[r2SCAN+rVV10 with HSE06 band edges] β-PbF2(110)/cubic InAs(110) interface: hole barrier from PbF2 into InAs = -3.07 eV, electron barrier from InAs into PbF2 = 2.06 eV
[r2SCAN+rVV10 with HSE06 band edges] P42/mnm MgF2(100) on Fm-3m CaS(100): hole barrier from MgF2 into CaS = -5.68 eV, electron barrier from CaS into MgF2 = 0.557 eV
[r2SCAN+rVV10 with HSE06 band edges] cubic CdTe(100)/orthorhombic SrSi6N8(100) interface: hole barrier from CdTe into SrSi6N8 = 1.60 eV, electron barrier from SrSi6N8 into CdTe = -1.55 eV
[r2SCAN+rVV10 with HSE06 band edges] cubic Li2Te(111)/trigonal Sm2O2Se(01-11) interface (remark: 4f levels left out): hole barrier from Li2Te into Sm2O2Se = 0.630 eV, electron barrier from Sm2O2Se into Li2Te = 0.578 eV
[r2SCAN+rVV10 with HSE06 band edges] Fm-3m HoN(100) on P-3m1 La2O2Se(0001) (remark: 4f levels left out): hole barrier from HoN into La2O2Se = 1.00 eV, electron barrier from La2O2Se into HoN = -1.43 eV
[r2SCAN+rVV10 with HSE06 band edges] 4H-CdBr2(0001) [4H polytype]/tetragonal PbTiO3(100) interface: hole barrier from CdBr2 into PbTiO3 = -1.82 eV, electron barrier from PbTiO3 into CdBr2 = -0.791 eV
[r2SCAN+rVV10 with HSE06 band edges] P43212 ZnP2(001) on F-43m ZnSe(100): hole barrier from ZnP2 into ZnSe = 0.124 eV, electron barrier from ZnSe into ZnP2 = -0.0929 eV
[r2SCAN+rVV10 with HSE06 band edges] Fd-3m MgAl2O4(110) on R-3m RbLaO2(10-14): hole barrier from MgAl2O4 into RbLaO2 = -1.40 eV, electron barrier from RbLaO2 into MgAl2O4 = 1.12 eV
[r2SCAN+rVV10 with HSE06 band edges] cubic ZrO2(110)/orthorhombic BaTiO3(010) interface: hole barrier from ZrO2 into BaTiO3 = -0.102 eV, electron barrier from BaTiO3 into ZrO2 = 1.38 eV
[r2SCAN+rVV10 with HSE06 band edges] hexagonal MoSe2(0001)/hexagonal InGaO3(0001) interface: hole barrier from MoSe2 into InGaO3 = 2.41 eV, electron barrier from InGaO3 into MoSe2 = 0.517 eV
[r2SCAN+rVV10 with HSE06 band edges] cubic SrS(100)/zinc-blende ZnTe(100) interface: hole barrier from SrS into ZnTe = -1.71 eV, electron barrier from ZnTe into SrS = -0.324 eV
[r2SCAN+rVV10 with HSE06 band edges] rock-salt MgO(100)/orthorhombic Ba2PdF6(100) interface: hole barrier from MgO into Ba2PdF6 = 1.13 eV, electron barrier from Ba2PdF6 into MgO = 3.80 eV
[r2SCAN+rVV10 with HSE06 band edges] P21/c As2S3(010) on R3m InGaZnO4(11-20): hole barrier from As2S3 into InGaZnO4 = 1.29 eV, electron barrier from InGaZnO4 into As2S3 = 1.01 eV
[r2SCAN+rVV10 with HSE06 band edges] cubic RbBr(100)/orthorhombic InOF(011) interface: hole barrier from RbBr into InOF = 0.171 eV, electron barrier from InOF into RbBr = 2.39 eV
[r2SCAN+rVV10 with HSE06 band edges] rock-salt KI(100)/monoclinic LaVO4(001) interface: hole barrier from KI into LaVO4 = 1.62 eV, electron barrier from LaVO4 into KI = 1.21 eV
[r2SCAN+rVV10 with HSE06 band edges] P63/mmc Sc2O2S(0001) on Fd-3m Si(111): hole barrier from Sc2O2S into Si = -1.97 eV, electron barrier from Si into Sc2O2S = 0.156 eV